DFT results

With r²SCAN, we obtain for Cr2Ag2SbS6 (C2/m, monoclinic) an elastic constant (C46) of 2.1 GPa.
With r²SCAN, we obtain for Zn5Cu4Ni (P4/mmm, tetragonal) a nearest neighbours (Ni–Zn) of 2.47 Å and a nearest neighbours (Cu–Zn) of 2.53 Å.
Calculations on EuO2H2Cl (P21/m, monoclinic) with r²SCAN yield a magnetisation of 0.96 T.
Calculations on AgRb3Cs4F8 (C2/m, monoclinic) with r²SCAN yield an energy above hull of 48 meV/atom, a cohesive energy of 3.54 eV/atom and a density of 4.62 g/cm³.
Calculations on SnSc6Si2Se3 (C2/m, monoclinic) with r²SCAN yield a mean Bader basin volume (Sc) of 11.7 Å³, a mean Bader basin volume (Sn) of 34.7 Å³, a mean Bader basin volume (Si) of 30.9 Å³ and a mean Bader basin volume (Se) of 30.3 Å³.
Calculations on NiZrSc (Cm, monoclinic) with r²SCAN yield an energy of formation of -0.29 eV/atom.
With r2SCAN+rVV10, we obtain for ScMgNaCl6 (P-31c, trigonal) a distance to the next valence band of 0.01 eV.
Calculations on AlAuS2 (C2/c, monoclinic) with HSE yield a computed least direct gap of 2.04 eV, a computed band gap with spin-orbit coupling of 1.36 eV and a computed least direct gap with spin-orbit coupling of 1.89 eV.
With r²SCAN, we obtain for GaF3 (Cmcm, orthorhombic) a mean Bader basin volume (Ga) of 6.4 Å³ and a mean Bader basin volume (F) of 13.7 Å³.
Calculations on In3RhMgBa (Pmma, orthorhombic) with r²SCAN yield an elastic constant (C11) of 78.1 GPa, an elastic constant (C12) of 55.4 GPa, an elastic constant (C13) of 24.8 GPa, an elastic constant (C22) of 68.0 GPa, an elastic constant (C23) of 38.2 GPa and an elastic constant (C33) of 56.4 GPa.
Calculations on TiCa3Sr3S8 (R-3m, rhombohedral) with r2SCAN+rVV10 yield an energy of formation of -2.24 eV/atom.
Calculations on VPdAsO (P4/nmm) with r²SCAN yield a nearest neighbours (V–O) of 2.03 Å and a nearest neighbours (Pd–As) of 2.55 Å.